Ca2FeMoO6 [P21/c, monoclinic] by HSE06 -> computed band gap 0.45 eV
Na2PO3 [C2/m, monoclinic] by HSE06 -> computed band gap 6.14 eV
LiSrAlF6 [P-31c] by HSE06 -> computed band gap 9.84 eV; vs experiment: optical gap = 10.4 eV (optical absorption edge)
MgHgSn2P4 [I-4, tetragonal], start: r²SCAN by GW (G0W0 from r2SCAN) -> computed band gap 1.38 eV
TmSb15Br48 [Cm, monoclinic] by HSE06+D3 (remark: 4f levels left out) -> computed band gap 3.53 eV
Pt7Sn8OsS8 [P1, triclinic] by HSE06 -> computed band gap 0.36 eV
AgIn3As2Te2 [P-4m2, tetragonal] by HSE06 -> computed band gap 0.36 eV
Ag2CdGeTe3Se [Cm, monoclinic] by HSE06+D3 -> computed band gap 0.74 eV